zinc-blende InP (F-43m), C on P's site next to P on In's site, charge +1, atom: In with 1 C at 2.36 Å and 3 P at 2.57 to 2.63 Å, 2.4 Å from the defect; PBEsol ΔSCF on r²SCAN geometries (remark: such values missed their lab check, which had only other elements; one k-point can split like atoms by about 0.3 eV); In 3d BE shift vs. pristine crystal: 0.28 eV
amorphous In-Ga-Zn oxide (In:Ga:Zn = 3:2:1), In atom (neighbours O at 2.02, 2.03, 2.06 and 2.14 Å; nearest metal In at 3.22 Å; 2.37 Å from the defect) at an O vacancy (charge +2; the missing O was bonded to 4 In; nearest metals In at 2.2 Å, In at 2.4 Å, In at 2.5 Å, In at 2.5 Å and In at 3.0 Å); LAK ΔSCF on r²SCAN geometries (remark: not checked against measurements; a learned potential made the glass; without the cell's charged background, about 0.2 eV higher per unit of positive charge); indium 3d core-level binding energy minus its mean value in the film without defects: 0.45 eV
amorphous In-Zn oxide (In:Zn = 2:1), In atom (neighbours O at 2.04, 2.14, 2.16, 2.16 and 2.17 Å; nearest metal Zn at 3.18 Å), defect-free, quenched sample 6; LAK ΔSCF on r²SCAN geometries (remark: not checked against measurements; a learned potential made the glass); indium 3d core-level binding energy minus its mean value in the film without defects: 0.08 eV
a-InZnO (In:Zn = 1:3), metal with a share of the trapped electrons at an O vacancy (charge 0); r²SCAN ΔSCF (remark: not checked against measurements; a learned potential made the glass; most sites may ionize in a larger cell; some sites include a lasting rearrangement of the glass); average In 3d binding energy shift for 23 sites occupied by In, with respect to the In average in the defect-free film: -0.35 eV; lowest shift in In 3d core-electron binding energy (ΔCEBE) among 23 indium sites, measured from the indium mean in the defect-free film: -0.82 eV; ΔBE(In 3d) relative to the In mean in the defect-free film (max of 23 In sites): 0.09 eV; site-to-site variation (1σ) in the In 3d core-level shift across the 23 sites where the atom in question is In: 0.23 eV; site-averaged In 3d CLS in 3-fold oxygen coordination (3 sites, site BE minus mean In BE in the defect-free film): -0.48 eV; site-averaged In 3d CLS in 4-fold oxygen coordination (15 sites, site BE minus mean In BE in the defect-free film): -0.33 eV
amorphous In-Ga-Zn oxide (In:Ga:Zn = 2:1:1), In atom (neighbours O at 2.07, 2.14, 2.16 and 2.20 Å; H at 1.80 Å; nearest metal Ga at 3.03 Å; 1.8 Å from the defect) at an O vacancy holding two H (charge 0; as two H on metals; the missing O was bonded to 3 In; nearest metals In at 1.9 Å, In at 2.1 Å, In at 2.3 Å, In at 3.1 Å and Ga at 3.4 Å); r²SCAN ΔSCF (remark: not checked against measurements; a learned potential made the glass); indium 3d core-level binding energy minus its mean value in the film without defects: 0.22 eV
In₂O₃ in the amorphous phase, In atom (neighbours O at 2.07, 2.18, 2.18, 2.29 and 2.31 Å; H at 1.91 Å; nearest metal In at 3.16 Å; 1.91 Å from the defect) at an O vacancy holding two H (charge 0; as two H on metals; the missing O was bonded to 4 In; nearest metals In at 2.1 Å, In at 2.2 Å, In at 2.4 Å, In at 2.9 Å and In at 3.9 Å); r²SCAN ΔSCF (remark: not checked against measurements; a learned potential made the glass); indium 3d core-level binding energy minus its mean value in the film without defects: -0.14 eV
amorphous phase of In-Ga-Zn-O with 3:1:1 cation stoichiometry, In atom (neighbours O at 2.01, 2.14, 2.15 and 2.28 Å; H at 1.75 Å; nearest metal Ga at 2.97 Å; 1.75 Å from the defect) at an O vacancy with one H 2.7 Å away (charge -1; as H on metal; the missing O was bonded to 4 In; the metals nearest to the vacant site are In at 1.9 Å, In at 2.3 Å, In at 2.6 Å, In at 2.7 Å and In at 2.8 Å); r²SCAN ΔSCF (remark: not checked against measurements; a learned potential made the glass; it may ionize in a larger cell; metals trap two of the electrons, and in HSE06 such forms are almost never as stable as charge +1; without the cell's charged background, about 0.2 eV higher per unit of positive charge); indium 3d core-level binding energy minus its mean value in the film without defects: -0.28 eV
amorphous phase of In-Ga-Zn-O with 5:1:6 cation stoichiometry, In atom (with a share of the trapped electrons; neighbours O at 2.08, 2.17, 2.23 and 2.39 Å; nearest metal In at 2.96 Å; 3.98 Å from the defect) at an O vacancy holding one H (charge -1; as H on metal; the missing O was bonded to 4 Zn; nearest metals Zn at 1.8 Å, Zn at 1.9 Å, Zn at 2.1 Å, Zn at 2.1 Å and Ga at 3.5 Å); r²SCAN ΔSCF (remark: not checked against measurements; a learned potential made the glass; it may ionize in a larger cell; metals trap two of the electrons, and in HSE06 such forms are almost never as stable as charge +1; without the cell's charged background, about 0.2 eV higher per unit of positive charge); indium 3d core-level binding energy minus its mean value in the film without defects: -0.96 eV
amorphous phase of In-Ga-Zn-O with 1:1:2 cation stoichiometry, In atom (with a share of the trapped electrons; neighbours O at 2.10, 2.20 and 2.21 Å; nearest metal In at 2.86 Å; 1.7 Å from the defect) at an O vacancy with one H 3.1 Å away (charge -1; as H on metal; the missing O was bonded to 1 In, 1 Ga and 2 Zn; the metals nearest to the vacant site are In at 1.7 Å, In at 2.1 Å, Zn at 2.2 Å, Ga at 2.7 Å and Zn at 3.2 Å); r²SCAN ΔSCF (remark: not checked against measurements; a learned potential made the glass; metals trap two of the electrons, and in HSE06 such forms are almost never as stable as charge +1; includes a lasting rearrangement of the glass; without the cell's charged background, about 0.2 eV higher per unit of positive charge); indium 3d core-level binding energy minus its mean value in the film without defects: -0.16 eV
amorphous In-Ga-Zn oxide (In:Ga:Zn = 5:1:3), In atom (with a share of the trapped electrons; neighbours O at 2.09, 2.17, 2.28 and 2.35 Å; nearest metal In at 2.76 Å; 1.84 Å from the defect) at an O vacancy with one H 2.4 Å away (charge -1; as H on metal; the missing O was bonded to 2 In, 1 Ga and 1 Zn; the metals nearest to the vacant site are In at 1.5 Å, In at 1.8 Å, Zn at 2.6 Å, Ga at 2.9 Å and Zn at 3.7 Å); r²SCAN ΔSCF (remark: not checked against measurements; a learned potential made the glass; it may ionize in a larger cell; metals trap two of the electrons, and in HSE06 such forms are almost never as stable as charge +1; without the cell's charged background, about 0.2 eV higher per unit of positive charge); indium 3d core-level binding energy minus its mean value in the film without defects: -0.48 eV
amorphous InGaZnO4, In atom (with a share of the trapped electrons; neighbours O at 2.17, 2.22 and 2.23 Å; nearest metal Zn at 2.58 Å; 1.42 Å from the defect) at an O vacancy with one H 2.7 Å away (charge -1; as H on metal; the missing O was bonded to 1 In and 3 Zn; the metals nearest to the vacant site are In at 1.4 Å, Zn at 2.2 Å, Zn at 2.4 Å, Zn at 3.0 Å and In at 3.2 Å); r²SCAN ΔSCF (remark: not checked against measurements; a learned potential made the glass; metals trap two of the electrons, and in HSE06 such forms are almost never as stable as charge +1; includes a lasting rearrangement of the glass; without the cell's charged background, about 0.2 eV higher per unit of positive charge); indium 3d core-level binding energy minus its mean value in the film without defects: -0.33 eV
amorphous Al2O3 on amorphous In3GaZn2O8, In atom (bonded to 4 O at 2.04 to 2.32 Å and 1 Zn at 2.95 Å; 2.0 Å from the defect's centre; 7.0 Å into the amorphous In3GaZn2O8 from the interface) at an O vacancy (charge 0; 5.2 Å into the amorphous In3GaZn2O8 from the interface) in a stack; HSE06 ΔSCF (remark: atoms' shifts narrowly missed their lab check; one small model of the interface); change in the same atom's In 3d binding energy on introducing the defect: -0.26 eV
a-InZnO (In:Zn = 5:1), In atom (neighbours O at 2.10, 2.16, 2.16, 2.21, 2.22 and 2.35 Å; nearest metal In at 2.95 Å; 2.31 Å from the defect) at an O vacancy (charge +2; the missing O was bonded to 4 In; nearest metals In at 2.3 Å, In at 2.7 Å, In at 2.7 Å, In at 2.9 Å and In at 3.5 Å); r²SCAN ΔSCF (remark: not checked against measurements; a learned potential made the glass; includes a lasting rearrangement of the glass; without the cell's charged background, about 0.2 eV higher per unit of positive charge); indium 3d core-level binding energy minus its mean value in the film without defects: 0.03 eV
a-InZnO (In:Zn = 1:1), In atom (with a share of the trapped electrons; neighbours O at 2.08, 2.12, 2.47 and 2.56 Å; nearest metal Zn at 2.54 Å; 1.86 Å from the defect) at an O vacancy holding one H (charge -1; as H on metal; the missing O was bonded to 1 In and 2 Zn; nearest metals Zn at 1.7 Å, In at 1.9 Å, Zn at 2.0 Å, Zn at 3.1 Å and Zn at 3.4 Å); r²SCAN ΔSCF (remark: not checked against measurements; a learned potential made the glass; it may ionize in a larger cell; metals trap two of the electrons, and in HSE06 such forms are almost never as stable as charge +1; without the cell's charged background, about 0.2 eV higher per unit of positive charge); indium 3d core-level binding energy minus its mean value in the film without defects: -0.68 eV
amorphous In-Ga oxide (In:Ga = 1:1), In atom (neighbours O at 2.08, 2.13, 2.18, 2.26 and 2.30 Å; H at 1.84 Å; nearest metal Ga at 3.09 Å; 1.84 Å from the defect) at an O vacancy holding one H (charge -1; as H on metal; the missing O was bonded to 1 In and 2 Ga; nearest metals Ga at 1.6 Å, Ga at 1.6 Å, In at 2.3 Å, In at 3.4 Å and Ga at 3.6 Å); HSE06 ΔSCF on r²SCAN geometries (remark: not checked against measurements; a learned potential made the glass; metals trap two of the electrons, and in HSE06 such forms are almost never as stable as charge +1; without the cell's charged background, about 0.2 eV higher per unit of positive charge); indium 3d core-level binding energy minus its mean value in the film without defects: -0.28 eV
amorphous phase of In-Ga-Zn-O with 4:1:1 cation stoichiometry, In atom (neighbours O at 2.12, 2.15, 2.18, 2.21 and 2.22 Å; H at 1.80 Å; nearest metal In at 3.00 Å; 1.8 Å from the defect) at an O vacancy with one H 4.0 Å away (charge -1; as H on metal; the missing O was bonded to 4 In; the metals nearest to the vacant site are In at 1.7 Å, In at 1.9 Å, In at 2.0 Å, Zn at 3.7 Å and Ga at 3.8 Å); r²SCAN ΔSCF (remark: not checked against measurements; a learned potential made the glass; metals trap two of the electrons, and in HSE06 such forms are almost never as stable as charge +1; without the cell's charged background, about 0.2 eV higher per unit of positive charge); indium 3d core-level binding energy minus its mean value in the film without defects: -0.16 eV
a-InZnO (In:Zn = 1:2), metal with a share of the trapped electrons at an O vacancy holding one H (charge -1; with two electrons trapped on metals); LAK ΔSCF on r²SCAN geometries (remark: not checked against measurements; a learned potential made the glass; without the cell's charged background, about 0.2 eV higher per unit of positive charge; most sites may ionize in a larger cell; some sites include a lasting rearrangement of the glass; most sites are probably less stable than at charge +1); average In 3d binding energy shift for 21 sites occupied by In, with respect to the In average in the defect-free film: -0.48 eV; lowest shift in In 3d core-electron binding energy (ΔCEBE) among 21 indium sites, measured from the indium mean in the defect-free film: -0.82 eV; ΔBE(In 3d) relative to the In mean in the defect-free film (max of 21 In sites): 0.01 eV; site-averaged In 3d CLS in 3-fold oxygen coordination (6 sites, site BE minus mean In BE in the defect-free film): -0.46 eV; site-averaged In 3d CLS in 4-fold oxygen coordination (10 sites, site BE minus mean In BE in the defect-free film): -0.53 eV; average Zn 2p binding energy shift for 19 sites occupied by Zn, with respect to the Zn average in the defect-free film: -0.05 eV
amorphous phase of In-Ga-Zn-O with 2:3:1 cation stoichiometry, In atom (with a share of the trapped electrons; neighbours O at 2.11, 2.18 and 2.21 Å; nearest metal Ga at 2.63 Å; 3.56 Å from the defect) at interstitial H (charge -1; as a hydroxyl; nearest metals Zn at 2.3 Å, Zn at 2.4 Å, Ga at 2.5 Å, Ga at 2.6 Å and Zn at 2.7 Å); HSE06 ΔSCF on r²SCAN geometries (remark: not checked against measurements; a learned potential made the glass; metals trap two of the electrons, and in HSE06 such forms are almost never as stable as charge +1; without the cell's charged background, about 0.2 eV higher per unit of positive charge); indium 3d core-level binding energy minus its mean value in the film without defects: -0.32 eV
amorphous phase of In-Ga-Zn-O with 2:1:3 cation stoichiometry, In atom (with a share of the trapped electrons; neighbours O at 2.10, 2.15, 2.22 and 2.37 Å; nearest metal Zn at 2.77 Å; 1.71 Å from the defect) at an O vacancy (charge 0; the missing O was bonded to 2 In, 1 Ga and 1 Zn; nearest metals In at 1.7 Å, Zn at 1.9 Å, Ga at 2.1 Å, In at 2.7 Å and Zn at 3.7 Å); r²SCAN ΔSCF (remark: not checked against measurements; a learned potential made the glass); indium 3d core-level binding energy minus its mean value in the film without defects: -0.41 eV
a-InGaO (In:Ga = 1:2), In atom (with a share of the trapped electrons; neighbours O at 2.10, 2.10 and 2.14 Å; nearest metal Ga at 2.54 Å; 4.96 Å from the defect) at interstitial H (charge -1; as a hydroxyl; nearest metals Ga at 2.4 Å, Ga at 2.4 Å, Ga at 2.5 Å, In at 2.6 Å and Ga at 3.1 Å); HSE06 ΔSCF on r²SCAN geometries (remark: not checked against measurements; a learned potential made the glass; metals trap two of the electrons, and in HSE06 such forms are almost never as stable as charge +1; includes a lasting rearrangement of the glass; without the cell's charged background, about 0.2 eV higher per unit of positive charge); indium 3d core-level binding energy minus its mean value in the film without defects: -0.39 eV
a-InGaO (In:Ga = 2:1), In atom (with a share of the trapped electrons; neighbours O at 2.09, 2.13 and 2.23 Å; nearest metal In at 2.83 Å; 3.17 Å from the defect) at interstitial H (charge -1; as a hydroxyl; nearest metals In at 2.8 Å, In at 2.9 Å, Ga at 2.9 Å, In at 3.0 Å and In at 3.1 Å); HSE06 ΔSCF on r²SCAN geometries (remark: not checked against measurements; a learned potential made the glass; metals trap two of the electrons, and in HSE06 such forms are almost never as stable as charge +1; includes a lasting rearrangement of the glass; without the cell's charged background, about 0.2 eV higher per unit of positive charge); indium 3d core-level binding energy minus its mean value in the film without defects: -0.51 eV
amorphous phase of In-Ga-Zn-O with 4:2:3 cation stoichiometry, In atom (with a share of the trapped electrons; neighbours O at 2.15, 2.17, 2.18, 2.22 and 2.38 Å; nearest metal In at 3.16 Å; 1.99 Å from the defect) at an O vacancy holding one H (charge -1; as H on metal; the missing O was bonded to 3 In and 1 Zn; nearest metals In at 2.0 Å, In at 2.0 Å, Zn at 2.3 Å, In at 2.7 Å and Zn at 3.2 Å); HSE06 ΔSCF on r²SCAN geometries (remark: not checked against measurements; a learned potential made the glass; it may ionize in a larger cell; metals trap two of the electrons, and in HSE06 such forms are almost never as stable as charge +1; without the cell's charged background, about 0.2 eV higher per unit of positive charge); indium 3d core-level binding energy minus its mean value in the film without defects: -0.97 eV
amorphous HfO2 on amorphous InGa3Zn2O8, In atom (bonded to 6 O at 2.09 to 2.41 Å; 3.0 Å from the defect's centre; 2.0 Å into the amorphous InGa3Zn2O8 from the interface) at a Ga vacancy with added H (charge -2; 3.0 Å into the amorphous InGa3Zn2O8 from the interface) in a stack; r²SCAN ΔSCF on HSE06 geometries (remark: atoms' shifts narrowly missed their lab check; one small model of the interface; includes a wider rearrangement of the stack; an unsure alignment); change in the same atom's In 3d binding energy on introducing the defect: -0.45 eV